{"compound": "AsCl2H4P", "space_group": "P1, triclinic", "method": "r2SCAN+D4", "density [g/cm³]": 2.16, "energy above competing phases [meV/atom]": 128}
{"compound": "BCU2", "space_group": "C2/m, monoclinic", "method": "PBE", "density [g/cm³]": 15.07, "energy above competing phases [meV/atom]": 91, "cohesive energy [eV/atom]": 6.91, "states at Fermi level [per eV per atom]": 1.54}
{"compound": "barium thorium oxide", "space_group": "Imma, orthorhombic", "method": "r²SCAN", "density [g/cm³]": 7.56, "energy above competing phases [meV/atom]": 16, "cohesive energy [eV/atom]": 6.92, "observed": "BaThO3 (phase not stated): density = 7.66 g/cm³"}
{"compound": "ClF2V", "space_group": "Pnma, orthorhombic", "method": "r²SCAN", "density [g/cm³]": 3.02, "cohesive energy [eV/atom]": 4.59}
{"compound": "Ca3N4Zn", "space_group": "P4/mmm, tetragonal", "method": "r²SCAN", "density [g/cm³]": 3.27, "energy above competing phases [meV/atom]": 92, "cohesive energy [eV/atom]": 4.04, "states at Fermi level [per eV per atom]": 0.31}
{"compound": "BiIn2Te2", "space_group": "R-3m", "method": "r2SCAN+rVV10", "density [g/cm³]": 6.34, "energy above competing phases [meV/atom]": 24, "cohesive energy [eV/atom]": 2.90}
{"compound": "BiNaSe2", "space_group": "R-3m, rhombohedral", "method": "PBE", "density [g/cm³]": 5.86, "energy above competing phases [meV/atom]": -64, "cohesive energy [eV/atom]": 2.95, "observed": "BiNaSe2 (NaCl type, disordered cations, Fm-3m): density = 6.4 g/cm³ (powder, pycnometer)"}
{"compound": "Ca5Mn4O10", "space_group": "C2/m, monoclinic", "method": "r2SCAN+U", "density [g/cm³]": 3.99}
{"compound": "AgLuPbS3", "space_group": "Cmc21, orthorhombic", "method": "rev-vdW-DF2", "density [g/cm³]": 7.07, "energy above competing phases [meV/atom]": 39}
{"compound": "KS2V", "space_group": "I-42d, tetragonal", "method": "PBE", "density [g/cm³]": 2.38, "cohesive energy [eV/atom]": 4.09, "states at Fermi level [per eV per atom]": 0.40}
{"compound": "Cr2MgMn2Se6", "space_group": "R-3, rhombohedral", "method": "r²SCAN", "density [g/cm³]": 5.27, "energy above competing phases [meV/atom]": 78, "cohesive energy [eV/atom]": 3.69}
{"compound": "B3GeNa", "space_group": "Pm, monoclinic", "method": "r²SCAN", "density [g/cm³]": 3.45, "energy above competing phases [meV/atom]": 29, "cohesive energy [eV/atom]": 4.81}
{"compound": "AuFr3Sn4", "space_group": "P-4m2, tetragonal", "method": "r²SCAN", "density [g/cm³]": 5.97, "energy above competing phases [meV/atom]": 43}
{"compound": "Mg2Cu3Si", "space_group": "R-3m", "method": "PBE", "density [g/cm³]": 5.13, "cohesive energy [eV/atom]": 3.24, "states at Fermi level [per eV per atom]": 0.26}
{"compound": "Cs8Fe2O3Te4", "space_group": "P-3m1", "method": "r2SCAN+rVV10", "density [g/cm³]": 4.50, "cohesive energy [eV/atom]": 3.40}
{"compound": "LiV2CrH6", "space_group": "C2/m", "method": "r²SCAN", "density [g/cm³]": 3.78, "cohesive energy [eV/atom]": 3.02, "states at Fermi level [per eV per atom]": 0.139}
{"compound": "AgBr3Ge", "space_group": "R3c, rhombohedral", "method": "vdW-DF-cx", "density [g/cm³]": 5.13, "energy above competing phases [meV/atom]": 33}
{"compound": "Li2PtS3", "space_group": "C2/m", "method": "r2SCAN+rVV10", "density [g/cm³]": 5.20, "energy above competing phases [meV/atom]": 44, "cohesive energy [eV/atom]": 4.03}
{"compound": "lutetium orthoniobate", "space_group": "P2/c, monoclinic", "method": "PBE", "density [g/cm³]": 7.57, "energy above competing phases [meV/atom]": 7, "cohesive energy [eV/atom]": 7.05}
{"compound": "KMn2SbTe", "space_group": "I4mm, tetragonal", "method": "r²SCAN", "density [g/cm³]": 4.49, "energy above competing phases [meV/atom]": -9, "cohesive energy [eV/atom]": 3.08}
{"compound": "Li3CuZn2In2", "space_group": "I-4m2", "method": "r²SCAN", "density [g/cm³]": 5.77, "energy above competing phases [meV/atom]": 119, "cohesive energy [eV/atom]": 2.21, "states at Fermi level [per eV per atom]": 0.22}
{"compound": "EuHMnSb", "space_group": "P4/nmm, tetragonal", "method": "r²SCAN", "density [g/cm³]": 6.81, "energy above competing phases [meV/atom]": -64, "cohesive energy [eV/atom]": 3.32, "states at Fermi level [per eV per atom]": 0.23}
{"compound": "Cl2Fe2O5Sr3", "space_group": "I4/mmm, tetragonal", "method": "PBE", "density [g/cm³]": 4.55, "energy above competing phases [meV/atom]": -15, "cohesive energy [eV/atom]": 4.95}
{"compound": "As2Cs2O6Sn", "space_group": "P-3m1, trigonal", "method": "r2SCAN+rVV10", "density [g/cm³]": 5.34, "energy above competing phases [meV/atom]": 4, "cohesive energy [eV/atom]": 4.31}
{"compound": "LuO4Ru", "space_group": "Cm, monoclinic", "method": "r²SCAN", "density [g/cm³]": 7.97, "energy above competing phases [meV/atom]": 95, "cohesive energy [eV/atom]": 5.85}
{"compound": "LiNiScSi", "space_group": "F-43m, cubic", "method": "PBE", "density [g/cm³]": 4.32, "cohesive energy [eV/atom]": 4.40}
{"compound": "mercury(II) metavanadate", "space_group": "I41, tetragonal", "method": "PBE", "density [g/cm³]": 1.30, "energy above competing phases [meV/atom]": 28, "cohesive energy [eV/atom]": 5.17}
{"compound": "Li2FeAlO4", "space_group": "C2221", "method": "r2SCAN+U", "density [g/cm³]": 3.03}
{"compound": "Cu13Se16Ti5", "space_group": "Pmm2, orthorhombic", "method": "r2SCAN+rVV10", "density [g/cm³]": 5.55, "energy above competing phases [meV/atom]": 54, "cohesive energy [eV/atom]": 4.21}
{"compound": "Co4Fe2SiTi", "space_group": "R-3m, rhombohedral", "method": "r²SCAN", "density [g/cm³]": 7.59, "energy above competing phases [meV/atom]": 100, "cohesive energy [eV/atom]": 5.05, "states at Fermi level [per eV per atom]": 0.29}
{"compound": "BFe5Pd3", "space_group": "P-62m, hexagonal", "method": "PBE", "density [g/cm³]": 8.97, "energy above competing phases [meV/atom]": 213, "cohesive energy [eV/atom]": 4.60, "states at Fermi level [per eV per atom]": 0.80}
{"compound": "V2FeB4", "space_group": "Immm", "method": "PBE", "density [g/cm³]": 5.68, "energy above competing phases [meV/atom]": 175, "cohesive energy [eV/atom]": 6.32, "states at Fermi level [per eV per atom]": 0.38}